First-principles data

intermetallic Mg5Ir6Al (Immm) by r2SCAN → Θ_D (elastic) 357.9 K